Compound; Space group; Case; Method; Remark; Result
bare (111)-oriented iridium surface; -; "surface Ir atom (bonded to 9 Ir, and to Br of the adsorbate; level with the adsorbate-free surface's top heavy atom; one of 3 alike) beside adsorbed atomic Br, coverage 0.98 × 10¹⁴ cm⁻²"; PBEsol ΔSCF on r2SCAN+rVV10 geometries; -; "core-level Ir 4f7/2 binding energy (from the Fermi level, calibrated to one measured line) 60.47 eV; core-level Ir 4f7/2 binding-energy shift (relative to the substrate's own line) -0.34 eV"
bare TiN(100); -; "reaction MoO2Cl2 → MoO2Cl* + Cl* at a full inhibitor layer of pyridine (bound by pyridine → C5H4N* + ½ H2; 4.5 per nm²), less one molecule per cell,, 1.78 nm² cell, gas at 10 Pa"; transition-state theory on rev-vdW-DF2//r2SCAN+rVV10; "not checked against measurements; from a constrained structure, not a true saddle; the adsorbed precursor is ionized, so this holds only at about one per cell; with estimated vibrations"; "log10 of the rate constant of the reaction from the adsorbed state in s⁻¹ (400 °C) 12.1; log10 of the forward rate per site in s⁻¹, ignoring the reverse reaction (400 °C) 4.2"
clean anatase TiO2 (101) slab; -; ligand transfer O* + Hhfac → O-H* + hfac*, which hands hfac to a top Ti atom (originally bonded to 5 O), 1.55 nm² surface cell; RPBE//r2SCAN+rVV10; not checked against measurements; "adsorption energy before reaction (negative if bound) 0.46 eV; reaction energy (from the separated reactants to the product) 0.57 eV; reaction energy (from the separated reactants to the product, in the surface's lowest form found) 0.14 eV"
monoclinic hafnium oxide; -; V_O, at the O site with 3 Hf neighbors (average distance 2.08 Å), spin moment 0 μB in the +2 charge state and 1 μB in the +1 charge state; HISS; "the host also self-traps holes; such barriers missed their lab check, and real ones can be far lower"; "classical capture barrier from the configuration-coordinate curves (hole capture at charge +1) 1.86 eV; Marcus capture barrier (hole capture at charge +1) 1.55 eV"
hydroxylated α-cristobalite SiO2(101) (4.9 single silanols/nm²); -; "bis(ethylcyclopentadienyl)ruthenium adsorbed on a full inhibitor layer of (dimethylamino)trimethylsilane (bound by SiMe3(NMe2) + H* → SiC3H9* + C2H7N; 2.5 per nm²), surface cell area 1.63 nm², p = 10 Pa"; transition-state theory on rev-vdW-DF2//r2SCAN+rVV10; "not checked against measurements; with estimated vibrations"; log10 of the equilibrium fractional coverage by the intact molecule, ignoring reactions (250 °C) -9.9
gas-phase reaction CF2CO → CF2 + CO; -; -; PBE0-D3(BJ); not checked against measurements; "reaction enthalpy at 298 K 56.6 kJ/mol; reaction entropy at 298 K and 1 bar 150 J/(mol K)"
adsorbed NO on the Al-terminated (001) surface of θ-CuAl2; -; surface cell area 1.46 nm²; rev-vdW-DF2; "not checked against measurements; lies above a mixture of thinner and denser layers in rev-vdW-DF2"; mean adsorption energy per adsorbate (negative if bound) (2.7 per nm²) -3.32 eV
amorphous InGaZnO_x (In/Ga/Zn molar ratio 3/1/1); -; O atom (neighbours Ga at 1.87 Å (which has 5 O), In at 2.18 Å (5 O), In at 2.25 Å (6 O), In at 2.30 Å (5 O)), defect-free quenched configuration #3, spectral broadening 1 eV, measured ZnO peak used as the energy calibration standard; r2SCAN with a full core hole; "such values missed their lab check; a learned potential made the glass"; "onset of the O K-edge absorption (where the cross-section reaches 0.25 Mb) 532.10 eV; centroid of the O K-edge absorption (over 528 to 548 eV) 538.38 eV; peak energy of the O K-edge absorption (1st of 3 peaks) 535.5 eV; peak energy of the O K-edge absorption (2nd of 3 peaks) 538.5 eV; peak energy of the O K-edge absorption (3rd of 3 peaks) 547.2 eV"
Ru(0001) slab with an ordered (2×2) overlayer of O adatoms in threefold hcp positions (¼ monolayer); -; "surface O atom (bonded to 3 Ru, and to Al of the adsorbate; 0.1 Å above the adsorbate-free surface's top heavy atom) beside intact adsorbed Al(NMe2)3, coverage 0.99 × 10¹⁴ cm⁻²"; RPBE ΔSCF on r2SCAN+rVV10 geometries; its lab check passed, but had no case like this; core-level O 1s binding energy (from the Fermi level, calibrated to one measured line) 530.86 eV
Sr3Ti2O7 in the Ruddlesden-Popper structure; -; I4/mmm phase under 0% (001) epitaxial strain, Ruddlesden-Popper aristotype axes chosen so that a ≤ b; GGA-PBEsol; the same calculation in PBEsol on the r2SCAN+rVV10 structure missed its lab check; "optical permittivity along a 5.53; optical permittivity along b 5.53; optical permittivity along c 5.26"
single W adatom on Cu(100) with In in a quarter of its top layer; -; -; r2SCAN+rVV10; "functionals disagree on its spin; the added element's arrangement is assumed"; "distance to the nearest Cu atom (at the easiest hop's saddle) 2.39 Å; height above the clean surface's outermost atom (at the easiest hop's saddle) 1.51 Å; Bader charge (at the easiest hop's saddle) 0.15 e; magnitude of its Hirshfeld spin moment (at the easiest hop's saddle) 3.76 μB"
CdI2-type hafnium disulfide; -; Si_Hf; r2SCAN+rVV10; -; "unpaired electrons (charge +2) 0.0; unpaired electrons (charge 0) 0.0; unpaired electrons (charge -1) 1; unpaired electrons (charge -2) 0.0; local moment on the Si atom (charge -1, in its PAW sphere) 0.13 μB"
amorphous InGaZnO_x (In/Ga/Zn molar ratio 2/1/1); -; "Zn atom (bonded to 4 O; 3.15 Å from the defect) at an O vacancy (charge 0; the missing O was bonded to 4 In; nearest metals In at 1.9 Å, In at 2.2 Å, In at 2.6 Å, In at 2.7 Å and Zn at 3.2 Å)"; HSE06 on r2SCAN geometries; "such values missed their lab check; a learned potential made the glass; the sign means little, as η is near 1"; quadrupole coupling C_Q of ⁶⁷Zn 27.8 MHz
cubic yttrium oxide; Ia-3, cubic; Cu_i; DD-RSH-CAM; "a lower state may be missing; the guest may have taken a host atom's site; the carriers may be the host's own; a further charge may be stable; this method missed its lab check"; lowest stable charge -1 e
neutral Xe atom interacting with a neutral Au atom in vacuum; -; lowest state identified, spin-unrestricted SCF; scalar-relativistic r2SCAN; -; "net number of unpaired spins (1.6 Å apart) 1; net number of unpaired spins (1.8 Å apart) 1; net number of unpaired spins (2 Å apart) 1; net number of unpaired spins (2.2 Å apart) 1; net number of unpaired spins (2.4 Å apart) 1; net number of unpaired spins (2.6 Å apart) 1"
HfCl4 adsorbed on bare CoSi2(111), ending in a Si-Co-Si trilayer; -; coverage 0.91 per nm², reacted: split into HfCl3 (on Co and Si) and Cl (on Co and Si), 1 Hf-Cl bond opened; vdW-DF2; "not checked against measurements; other products may be lower"; reactive adsorption energy from the gas (negative if exothermic) -0.49 eV
a-InGaZnO4 at a low density of 4.75 g/cm³; -; "In atom (neighbours O at 2.11, 2.13, 2.16 and 2.31 Å; nearest metal Zn at 2.77 Å; 2.84 Å from the defect) with the most spin in its sphere at an O vacancy (charge +1; the missing O was bonded to 2 In, 1 Ga and 1 Zn; nearest metals Ga at 1.9 Å, Zn at 2.4 Å, In at 2.7 Å, In at 2.8 Å and Zn at 3.4 Å)"; HSE06 on r2SCAN geometries; "not checked against measurements; a learned potential made the glass; this method's Ga and In couplings were 30 to 70% too small in two measured radicals; the isotropic part lacks core polarization; this form is never the stable one in HSE06"; "isotropic ¹¹⁵In hyperfine coupling 3012 MHz; principal ¹¹⁵In hyperfine value (smallest in size) 2925 MHz; principal ¹¹⁵In hyperfine value (middle in size) 2933 MHz; principal ¹¹⁵In hyperfine value (largest in size) 3178 MHz"
cubic boron nitride; -; Zr_B, +1 charge state, 1 × 10²⁰ defects per cm³, at 300 K within the relaxation time approximation, excluding scattering by free carriers; PBEsol (partly with r2SCAN force constants) + T-matrix and Boltzmann transport; "the same calculation in r2SCAN missed its lab check on dopants that give free carriers; the defect's scattering is probably a little low; from a small supercell, whose images affect the defect strongly"; "phonon frequency (below which 50% of the heat is carried) 12 THz; phonon mean free path (below which 50% of the heat is carried) 74 nm"
α-gallium nitride; -; Be_Ga, in the q = -1 charge state; HSE06; -; "on-site force constant of Be (softest direction) 9.6 eV/Å²; on-site force constant of Be (intermediate direction) 9.8 eV/Å²; on-site force constant of Be (stiffest direction) 9.8 eV/Å²"
BaZn5; Cmcm; r2SCAN structure, axes c < b < a; LAK; -; "ballistic conductance per area (across the (001) plane) 0.442 ×10¹⁵ S/m²; ballistic conductance per area (across the (100) plane) 0.321 ×10¹⁵ S/m²; ballistic conductance per area (across the (010) plane) 0.379 ×10¹⁵ S/m²; ballistic conductance per area (across the (110) plane) 0.356 ×10¹⁵ S/m²; ballistic conductance per area (across the (101) plane) 0.426 ×10¹⁵ S/m²; ballistic conductance per area (across the (011) plane) 0.426 ×10¹⁵ S/m²"
amorphous oxide of In and Ga in the atomic ratio 3:1; -; In atom (bonded to 6 O at 2.09 to 2.39 Å) (the lower in coupling of 2 such), defect-free quenched configuration #2; LAK on r2SCAN geometries; "such values missed their lab check, which had only other elements; a learned potential made the glass"; quadrupole coupling C_Q of ¹¹⁵In -220 MHz
the gas-phase dissociation CF3OO → CF3 + O2; -; parent molecule: trifluoromethylperoxyl radical; CCSD(T)//ωB97X-D3(BJ); not checked against measurements; bond dissociation energy at 0 K 1.68 eV
β-Si3N4(0001) (NH2: 6.0 nm⁻², NH: 6.0 nm⁻²); -; "band of the scissor of NH2 bonded to Si (6 modes per cell) at the reacting site before the step N-MoF5* + NH3 → N-MoF4(NH2)* + HF (earlier: MoF6 binds at N-H and loses F as HF; one surface proton had also moved), cell area 1.5 nm²"; r2SCAN+rVV10; not checked against measurements; infrared intensity (per cell, field normal to the surface) 150 km/mol
the Σ41 (910)[001] symmetric tilt grain boundary in bcc Mo; -; -; GGA-PBEsol; "not checked against measurements; may depend on the cell's size"; work of separation 5.66 J/m²